Q: What does GGA-PBEsol give for ZrCoZn in No. 189 (remark: without LO-TO splitting)?
A: The highest phonon wavenumber at q = 0 (without LO–TO splitting) is 252 cm^-1.

Task: estimate the GGA-PBEsol result for HfRhCoGa in No. 216 (remark: without LO-TO splitting).
Answer: highest phonon wavenumber at q = 0 (without LO–TO splitting) 194 cm^-1

Task: estimate the GGA-PBEsol result for BaCuZn2 in R3m (remark: without LO-TO splitting).
Answer: highest phonon wavenumber at q = 0 (without LO–TO splitting) 205 cm^-1

Task: estimate the PET-MAD-S 1.6+D3(BJ) (machine-learned potential) result for BeZnGe2As4 in No. 82 (remark: without LO-TO splitting).
Answer: highest phonon wavenumber at q = 0 (without LO–TO splitting) 522 cm^-1

Q: What does GGA-PBEsol give for Hf2Ti4In3 in No. 12 (remark: without LO-TO splitting)?
A: The highest phonon wavenumber at q = 0 (without LO–TO splitting) is 253 cm^-1.

Q: What does PET-OMat-S (machine-learned potential) give for Ga2AlPAs2 in No. 44 (remark: without LO-TO splitting)?
A: The highest phonon wavenumber at q = 0 (without LO–TO splitting) is 400 cm^-1.

Q: What does MACE-MPA-0 (machine-learned potential) give for Sc2MnC2 in C2/m (remark: without LO-TO splitting)?
A: The highest phonon wavenumber at q = 0 (without LO–TO splitting) is 698 cm^-1.

Task: estimate the PET-OMat-S (machine-learned potential) result for Pd5Te2 in No. 12 (remark: without LO-TO splitting).
Answer: highest phonon wavenumber at q = 0 (without LO–TO splitting) 180 cm^-1

Q: What does GGA-PBEsol give for TaCu in No. 129 (remark: without LO-TO splitting)?
A: The highest phonon wavenumber at q = 0 (without LO–TO splitting) is 234 cm^-1.

Task: estimate the SevenNet-0 (machine-learned potential) result for BaMgO2 in No. 62 (remark: without LO-TO splitting).
Answer: highest phonon wavenumber at q = 0 (without LO–TO splitting) 635 cm^-1

Task: estimate the SevenNet-l3i5 (machine-learned potential) result for Fe2PtAu in No. 123 (remark: without LO-TO splitting).
Answer: highest phonon wavenumber at q = 0 (without LO–TO splitting) 286 cm^-1

Q: What does PET-OMAD-S (machine-learned potential) give for Pb4Cd2Se5Te in P-3m1 (remark: without LO-TO splitting)?
A: The highest phonon wavenumber at q = 0 (without LO–TO splitting) is 143 cm^-1.

Q: What does PET-OMAD-S (machine-learned potential) give for VHf2TaC4 in No. 166 (remark: without LO-TO splitting)?
A: The highest phonon wavenumber at q = 0 (without LO–TO splitting) is 709 cm^-1.

Task: estimate the GGA-PBEsol result for TiMoN in No. 129 (remark: without LO-TO splitting).
Answer: highest phonon wavenumber at q = 0 (without LO–TO splitting) 635 cm^-1

Q: What does PET-OMat-S (machine-learned potential) give for LaPtAs in No. 187 (remark: without LO-TO splitting)?
A: The highest phonon wavenumber at q = 0 (without LO–TO splitting) is 187 cm^-1.

Task: estimate the MACE-MPA-0 (machine-learned potential) result for InGaAl3Sb5 in R3m (remark: without LO-TO splitting).
Answer: highest phonon wavenumber at q = 0 (without LO–TO splitting) 284 cm^-1

Task: estimate the GGA-PBEsol result for Cr2Rh3Pt4 in No. 12 (remark: not the ground state; without LO-TO splitting).
Answer: highest phonon wavenumber at q = 0 (without LO–TO splitting) 230 cm^-1

Task: estimate the GGA-PBEsol result for Ca4Mg in P-421c (remark: without LO-TO splitting).
Answer: highest phonon wavenumber at q = 0 (without LO–TO splitting) 206 cm^-1

Task: estimate the GGA-PBEsol result for PtNi2Cu3 in No. 8 (remark: without LO-TO splitting).
Answer: highest phonon wavenumber at q = 0 (without LO–TO splitting) 276 cm^-1

Q: What does MACE-MPA-0 (machine-learned potential) give for Hg3ZnSe2Te2 in R3m (remark: without LO-TO splitting)?
A: The highest phonon wavenumber at q = 0 (without LO–TO splitting) is 174 cm^-1.

Task: estimate the GGA-PBEsol result for Sc5GaN6 in No. 12 (remark: without LO-TO splitting).
Answer: highest phonon wavenumber at q = 0 (without LO–TO splitting) 643 cm^-1

Q: What does GGA-PBEsol give for RuOsTe4 in No. 10 (remark: without LO-TO splitting)?
A: The highest phonon wavenumber at q = 0 (without LO–TO splitting) is 235 cm^-1.

Q: What does rVV10 give for PdSnSe4 in No. 10 (remark: without LO-TO splitting)?
A: The highest phonon wavenumber at q = 0 (without LO–TO splitting) is 210 cm^-1.

Q: What does GGA-PBEsol give for Ta4Pt in No. 87 (remark: without LO-TO splitting)?
A: The highest phonon wavenumber at q = 0 (without LO–TO splitting) is 195 cm^-1.

Q: What does GGA-PBEsol give for MoRh2 in Pnma (remark: without LO-TO splitting)?
A: The highest phonon wavenumber at q = 0 (without LO–TO splitting) is 258 cm^-1.

Q: What does MACE-MPA-0 (machine-learned potential) give for Fe2Pd6Au in No. 69 (remark: without LO-TO splitting)?
A: The highest phonon wavenumber at q = 0 (without LO–TO splitting) is 203 cm^-1.

Task: estimate the SevenNet-l3i5 (machine-learned potential) result for VAu3 in P4/nmm (remark: doubtful: it relaxed to a cell whose proportions differ from the given one's by over 8%; without LO-TO splitting).
Answer: highest phonon wavenumber at q = 0 (without LO–TO splitting) 230 cm^-1

Task: estimate the GGA-PBEsol result for HfNbMn2 in No. 123 (remark: without LO-TO splitting).
Answer: highest phonon wavenumber at q = 0 (without LO–TO splitting) 267 cm^-1

Task: estimate the GGA-PBEsol result for Ti2NbSn in Cmcm (remark: without LO-TO splitting).
Answer: highest phonon wavenumber at q = 0 (without LO–TO splitting) 287 cm^-1

Q: What does r²SCAN give for SrPd2InSn in P4/nmm (remark: without LO-TO splitting)?
A: The highest phonon wavenumber at q = 0 (without LO–TO splitting) is 183 cm^-1.

Task: estimate the SevenNet-l3i5 (machine-learned potential) result for Y3CuO6 in P-1 (remark: without LO-TO splitting).
Answer: highest phonon wavenumber at q = 0 (without LO–TO splitting) 605 cm^-1

Q: What does PET-MAD-S 1.6 (machine-learned potential) give for ordered HgS0.4Se0.4Te0.2 in No. 119 (remark: without LO-TO splitting)?
A: The highest phonon wavenumber at q = 0 (without LO–TO splitting) is 236 cm^-1.